Q: What does PET-MAD (a learned potential, unrelaxed) give for germanium contacted by amorphous Ti<sub>0.50</sub>Ge<sub>0.50</sub> (sample 1) with P in place of Ge at site 2 of plane 2 (4 neighboring Ge atoms)?
A: The segregation energy from the bulk is -0.181 eV.

Task: estimate the PET-MAD (a learned potential) result for Ga migration along O-Sc-O (Sc substituting for Si⁴⁺) at the Si(110)/SiO<sub>2</sub> interface under +4.0% strain (model C, around site 1, Si-O-Si angles 123° and 144°).
Answer: energy change in the hop 0.382 eV and migration barrier 0.475 eV

Q: What does BEEF-vdW (Quantum ESPRESSO, free layers: 2, k points: 12, layers: 4) give for chemisorbed oxygen on two monolayers of Rh on Ru(0001) at -2% strain?
A: The O adsorption energy at 1/4 ML is -1.85 eV and the upright O vibration at 1/4 ML is 494 cm⁻¹.

Task: estimate the PET-MAD (a learned potential) result for the C jump for entry 7 (2.42 Å Si–Si bond, 128° Si–O–Si bridge) of the model G Si(110)–SiO<sub>2</sub> interface at -2.0% applied strain, following Pb (in place of Si⁰), Si³⁺ and O in that order.
Answer: formation energy relative to the atom in crystalline Si -0.336 eV and energy change in the hop 4.27 eV

Q: What does the mean of r2SCAN and BEEF-vdW give for oxygen chemisorbed on a one-atom-thick platinum overlayer on silver on the (111) face of gold?
A: The O adsorption energy at 1/4 ML is -1.55 eV, the O adsorption energy from 1/4 to 1/2 ML is -0.87 eV, the O adsorption energy from 1/2 to 1 ML is 0.57 eV, the change in work function at 1/4 ML is -0.16 eV, the upright O vibration at 1/4 ML is 363 cm⁻¹ and the energy of swapping the top two layers under oxygen is 0.42 eV/atom.

Task: estimate the PET-MAD (a learned potential, unrelaxed) result for substitutional S on Si site 1, coordinated by 2 Ti and 3 Si, on the film side of the interface between Si and amorphous Ti<sub>0.50</sub>Si<sub>0.50</sub> (wide sample 3).
Answer: segregation energy from the bulk -1.28 eV

Q: What does PET-MAD (a learned potential) give for silicon diffusion via Si¹⁺-O-Si⁴⁺ at the -0.1% strained SiO<sub>2</sub>/Si(110) interface (model A, across 8, Si-O-Si bond angle 135°)?
A: The energy change in the hop is 1.58 eV and the migration barrier is 1.83 eV.

Q: What does r2SCAN (VASP, relaxed, arrangements: 3, test path: True) give for S hopping along Sn(for Si¹⁺)-Se(for O)-Ge(for Si⁴⁺) at a Si(111)/SiO2 interface, model C (across 30: Si-O-Si 144°)?
A: The energy change in the hop is 0.00780 eV and the migration barrier is 0.966 eV.

Task: estimate the r2SCAN (VASP, relaxed, force limit: 0.01, spin orbit: False) result for Sn substituting for Si in atomic plane 3 of the interface between amorphous Ti<sub>0.50</sub>(Si,Ge)0.50 and Si<sub>0.5</sub>Ge<sub>0.5</sub> (site 1, coordinated by 2 Ge and 2 Si, sample 15).
Answer: segregation energy from the bulk 0.0411 eV, shift of the electron barrier -0.0332 eV and volume added by the dopant 7.48 Å³

Q: What does HSE06 (CP2K, on relaxed structures) give for As hopping along O-Si⁴⁺-O at a Si(111)/SiO2 interface, model D (around 24: Si-O-Si 145° and 134°)?
A: The formation energy relative to the atom in crystalline Si is 3.14 eV and the energy change in the hop is 1.06 eV.

Task: estimate the HSE06 (our DFT code) result for oxygen on V(110).
Answer: O adsorption energy at 1/4 ML -5.73 eV and change in work function at 1/4 ML -0.40 eV

Q: What does kinetic Monte Carlo on r2SCAN (our DFT code) give for O/Zr(0001) (3 L O<sub>2</sub> at 600 K)?
A: The oxygen coverage is 0.094 ML.

Q: What does PET-MAD (a learned potential) give for atomic oxygen on the Al monolayer supported on V(110)?
A: The O adsorption energy at 1/4 ML is -4.91 eV, the O adsorption energy from 1/4 to 1/2 ML is -4.97 eV, the O adsorption energy from 1/2 to 1 ML is -5.66 eV and the upright O vibration at 1/4 ML is 404 cm⁻¹.

Task: estimate the PET-MAD (a learned potential, unrelaxed) result for B in a void of the film (site 3, with 1 Ti and 3 Si as neighbours) at a contact of amorphous Ti0.50Si0.50 on Si, sample 1.
Answer: segregation energy from the bulk -0.473 eV

Q: What does r2SCAN (VASP, relaxed, spin orbit: False) give for In substituting for Ge in plane 3 (site 4, 3 Ge and 1 Si neighbors) at the a-Ti<sub>0.33</sub>(Si,Ge)0.67/Si<sub>0.5</sub>Ge<sub>0.5</sub> interface, sample 3?
A: The segregation energy from the bulk is -0.48 eV, the shift of the electron barrier is 0.727 eV and the volume added by the dopant is 5.79 Å³.

Q: What does ωB97M-V (PySCF, basis: jun-cc-pV(Q+d)Z) give for the AlF + H<sub>3</sub>Sn–PH<sub>2</sub> insertion reaction?
A: The binding energy of the complex is 12.19 kJ/mol, the insertion barrier is 85.54 kJ/mol and the reaction energy is -86.73 kJ/mol.